First-principles data

| Compound | Space group | Theory | Gravimetric heat capacity at constant volume (298 K) [J/(g K)] |
|---|---|---|---|
| CuNiV4O12 | C2 | r²SCAN+U | 0.632 |
| Ba2InO3Cl | P4/nmm | DFT (r2SCAN) | 0.329 |
| CuSeO₄ (copper(II) selenate) | Pnma | DFT (r2SCAN) | 0.533 |
| PrSc₃(BO₃)₄ (praseodymium scandium borate) | C2/c | DFT (r2SCAN) | 0.620 |